Calculated properties

hybrid DFT (HSE06) predicts that the (Mg_Si–N_C) defect complex in 4H-SiC (P6₃mc, hexagonal) (4H polytype, charge +1, spin 1, on the hexagonal site of C and the quasi-cubic site of Si, about Cs symmetry, nucleus: C with 3 Si at 1.85 to 1.87 Å and 1 Mg at 2.13 Å, with the most spin, mean of 2 alike) has a ¹³C hyperfine A-tensor eigenvalue closest to zero of -2.10 MHz, a ¹³C hyperfine principal value A2 (intermediate in magnitude) of -3.21 MHz, a largest-magnitude principal value of the ¹³C hyperfine tensor of 60.9 MHz and a core spin-polarisation contribution to the ¹³C Fermi contact term of -24.9 MHz. transition-state theory with Eckart tunneling on ωB97M-V//ωB97X-D3(BJ) gives the protolytic elimination of CH₄ from Ta(CH₃)Cl₄ + HCl to form TaCl₅ in the gas phase (remark: this method missed its lab check on rates) a log10 of the per-collision reaction probability at 100 °C in the high-pressure limit of -9.4, a log10 of the per-collision reaction probability at 200 °C in the high-pressure limit of -8.3, a log10 of the per-collision reaction probability at 300 °C in the high-pressure limit of -7.6 and a log10 of the per-collision reaction probability at 400 °C in the high-pressure limit of -7.1. DFT (PBEsol) predicts that the solute Cu on the (111) surface of Ir (Fm-3m) (unreconstructed, with the B step (close-packed, with a triangular microfacet), on the vicinal (332) surface with terraces 12.5 Å wide, one Cu per 8.1 Å of step, with Cu attached to the step as an adatom) (remark: converged only to about 0.04 eV) has a WF shift vs. the pristine surface of -0.11 eV. optB88-vdW//rev-vdW-DF2 gives the reaction AlH(Me-amd)* → Al(Me-amd)* + H* on Cu(111) (Me-amd: N,N'-dimethylacetamidinate) (remark: the same calculation in rev-vdW-DF2 missed its lab check) a barrier height from the adsorbed reactant to the transition state of 0.15 eV. DFT (r2SCAN) gives hexagonal TaSi₂ (P6₂22, hexagonal) (C40-type structure, fully relaxed shear deformation in the (11-20)[0001] system) a τ_true at shear strain γ = 22.8% of 11.1 GPa and a τ_true at shear strain γ = 24.5% of 8.59 GPa. ωB97M-V/SMD//B3LYP-D4 predicts that the solution-phase (water) oxidation of the Si-C bond of Si(OSiH₃)₂(OH)-CH₃, a low-k organosilicate cluster model, by HO₂⁻ (multistep oxidation in 1 M etchant with 3 extra explicit solvent waters) (remark: this method missed its lab check; probably too high, as this functional overestimates saddles with a long O-O bond) has a TS2 electronic energy relative to separated reactants (C-O forms, Si-C breaks, O-O breaks, H transfer) of 54.4 kJ/mol. hybrid DFT (HSE06) gives Au_Si with additional H near the interface of HfO₂/SiO₂ on strained Si₀.₇₅Ge₀.₂₅(001) (strained to Si) (3.0 Å from interface 1 into the Si₀.₇₅Ge₀.₂₅, whose upper (001) face abuts SiO₂) (remark: one site in one model; not checked against measurements) a binding energy of H relative to a free H atom (positive if bound), charge state +1 before and after binding of 2.11 eV, a binding energy of H relative to a free H atom (positive if bound), charge state 0 before and after binding of 2.16 eV, a binding energy of H relative to a free H atom (positive if bound), charge state -1 before and after binding of 1.87 eV, a binding energy of H relative to a free H atom (positive if bound), charge state -2 before and after binding of 1.96 eV, a binding energy (BE) relative to gas-phase atomic H (EF − E_VBM = 0 in Si₀.₇₅Ge₀.₂₅, positive means bound) of 2.16 eV and a H binding energy Eb (free-atom reference, positive if bound, EF at Si₀.₇₅Ge₀.₂₅ midgap) of 1.94 eV. hybrid DFT (HSE06) gives the (S_O–Hᵢ) defect complex in low quartz (SiO₂) (charge 0, spin 1/2, about C1 symmetry, nucleus: O with 2 Si at 1.61 Å, 2.55 Å from the atom with the most spin) (remark: this charge is never the stable one) a principal component of A(¹⁷O) with the smallest absolute value of -14.8 MHz, an intermediate-magnitude principal value of the ¹⁷O hyperfine tensor of -14.9 MHz, a largest-magnitude principal value of the ¹⁷O hyperfine tensor of -22.2 MHz and a core spin-polarisation contribution to A_iso(¹⁷O) of 1.44 MHz. DFT (r2SCAN) predicts that an O atom (bonded to 2 In and 1 Ga at 1.86 to 2.11 Å) in amorphous ternary oxide containing indium and gallium in a mole ratio of 1 to 1 (sample 6, generated by quenching, no defect introduced) (remark: such values missed their lab check; a learned potential made the glass) has a ¹⁷O quadrupole coupling constant (C_Q) of 4.49 MHz and an EFG asymmetry parameter η of 0.81. DFT (r2SCAN) predicts that vacancy-mediated tungsten diffusion in tetragonal NbAl₃ (I4/mmm, tetragonal) (starting from W_Al + V_Al, lowest-energy pair with W moved to the Nb site) (remark: not checked against measurements; the host rearranges differently round the pair and the lone vacancy) has a binding energy of the solute–vacancy pair (positive values mean binding) of 0.77 eV. BEEF-vdW on rev-vdW-DF2 geometries gives an ordered monolayer of the alcohol C18H38O (R-OH → RO* + H*, R = octadecyl, H* on a surface anion) on bare rutile TiO2(110) (3.49 molecules per nm², 2 per cell) (remark: this kind of calculation missed its lab check; sensitive to the slab's thickness; such changes were mostly too negative; protons moved, so the layer isn't quite the equation's product) a work function change upon coating (vacuum level shift, no band bending) of -1.62 eV. r2SCAN on HSE06 geometries gives the point defect Re_C in cubic C (Fd-3m, cubic) (charge 0, spin 1/2, about D2d symmetry, nucleus: C with 4 C at 1.53 to 1.55 Å, 4.39 Å from the atom with the most spin, mean of 4 alike) (remark: in a test radical the isotropic part was over 25% off the all-electron value) an isotropic HFCC for ¹³C of 1.59 MHz and a b(¹³C) (where A∥ = a + 2b) of 0.24 MHz. rev-vdW-DF2 predicts that gaseous Ce2(OtBu)8 in the saturated vapor over solid Ce2(OtBu)8 (molecular crystal, space group P21/c, Z = 2 in the primitive cell) (remark: this method missed its lab check on differences between like compounds; melting and decomposition are ignored; this method overstates metal-organics' vapor pressures, on average over tenfold; a very soft mode may overstate the entropy and pressure; this functional's sublimation energies depend on the pseudopotentials) has a gas-phase mole fraction at the 1 Torr saturation temperature of 3.1e-05. r2SCAN+rVV10 predicts that the band of the antisymmetric Si-C stretch of CH3 bonded to Si (mixed with the rock of CH3 bonded to Si; 2 modes per cell) at the reacting site after the step O-H* + SiMe3(NMe2) → O-SiMe3* + HNMe2 on amorphous InGaZnO4 with 6.9 OH per nm² (1.2 nm² cell) (remark: such values missed their lab check in r2SCAN+rVV10; one small patch, and a learned potential made the glass; the product may have lower forms) has a harmonic frequency ω of the band's lowest-frequency mode of 676 cm⁻¹ and a max. harmonic freq. in the band of 681 cm⁻¹. r2SCAN+rVV10 predicts that the TaN/o-Hf₀.₅Zr₀.₅O₂/TaN stack in short circuit ((001)-oriented Pca2_1 film, Ta-terminated (111) electrodes) (8 cation layers thick, ordered alloy, rock-salt TaN strained to match the film, abrupt interfaces, single domain, polarization referenced to cubic fluorite, 1/2 extra F per outermost cation at the top interface, polarization pointing away from that interface) (remark: not checked against measurements; an electrode reconstructed) has an E⊥ in the film (normal to the film plane, negative if opposing P) of 2.5 MV/cm. rev-vdW-DF2 predicts that H2 adsorbed on Al/Co-terminated CoAl(110) precovered with 3.3 I per nm² (0.91 nm² cell) (remark: an adsorbed state may be short-lived; only a state on top of the layer, and a chemisorbed one may have been missed; it may split as it lands) has a net Bader charge of the adsorbate of -0.02 e, an adsorption-induced work function change of -0.01 eV and an ω_max of the adsorbate (harmonic) of 4259 cm⁻¹. binary-encounter-Bethe (BEB) theory on G0W0 levels//ωB97X-D3(BJ) gives gaseous GaOF (name: fluorooxogallium) (remark: not checked against measurements) a 100 eV total electron ionisation (EI) cross-section of 5.89 Å², a 200 eV total electron ionisation (EI) cross-section of 5.30 Å², a 500 eV total electron ionisation (EI) cross-section of 3.57 Å² and a 1000 eV total electron ionisation (EI) cross-section of 2.33 Å². r2SCAN+rVV10 gives P21/c Hf₀.₂₅Zr₀.₇₅O₂ with 3.12% of the cations replaced by Si (fully relaxed, single Zr₂₄Hf₇SiO₆₄ SQS) a monoclinic angle β of 99.7 ° and a volume per cation of 34.96 Å3. optB86b-vdW on r2SCAN geometries predicts that interstitial lithium diffusion in tetragonal Ta₄N₃ (I4/mmm, tetragonal) (defect rock salt, vacancies ordered) (remark: not checked against measurements) has an in-plane migration barrier, (001) plane of 1.68 eV, a barrier to long-range 3D migration of 2.53 eV and a solution energy at the highest saddle point, relative to bulk Li of 5.38 eV. G0W0@ωB97X-D3(BJ)//ωB97X-D3(BJ) gives gaseous Mg(NEtMe)2 (name: bis(ethylmethylamido)magnesium) an electron binding energy of occupied level 1, numbered downward from the highest with degenerate levels taken together of 7.4 eV. r2SCAN+rVV10 on rescaled rev-vdW-DF2 geometries gives W substituted for one Ta atom 0.6 Å beneath the N-terminated (10-11) surface of ε-TaN (remark: the same calculation in rev-vdW-DF2 missed its lab check on pure metals) a substitutional formation energy E_form (W supplied by solid tungsten, Ta removed to solid tantalum) of 1.73 eV and a ΔE_seg (this site minus the equivalent site at 3.7 Å depth) of -0.66 eV. HSE06 on r2SCAN+rVV10 geometries predicts that ZrO₂ (polar orthorhombic Pca2₁) doped with Lu on 6.25% of the cation sublattice and charge-balanced by vacancies on 1.56% of O sites (uniform switching with polar-spacer interchange, (001) film, ε_biax = -2%, one quasirandom Zr₃₀Lu₂O₆₃ cell) has a calculated energy band gap (at the transition state) of 5.15 eV. r2SCAN-D4//ωB97X-D3(BJ) gives an intermediate of the gas-phase addition Mo((CH3)3CN)2Cl2 + BH3 → MoH(BH2NC(CH3)3)((CH3)3CN)Cl2 (singlet, with both the old and the new bonds) (remark: not checked against measurements) a H_rel (298 K, separated reactants as zero) of -134.2 kJ/mol. DFT (r2SCAN) predicts that an O atom (bonded to 3 In; 3.66 Å from the defect) at an O vacancy holding one H (charge +1; as H on metal; the missing O was bonded to 3 In and 1 Zn; nearest metals In at 2.1 Å, In at 2.2 Å, Zn at 2.2 Å, In at 2.4 Å and Ga at 2.9 Å) in amorphous In-Ga-Zn oxide (In:Ga:Zn = 3:1:1) (remark: not checked against measurements; a learned potential made the glass; without the cell's charged background, about 0.2 eV higher per unit of positive charge; with the core hole its sign may differ) has an initial-state O 1s binding energy relative to the average for oxygen in the defect-free film of -0.07 eV and an O 1s binding energy shift in the initial-state approximation, relative to the same atom without the defect of 0.15 eV.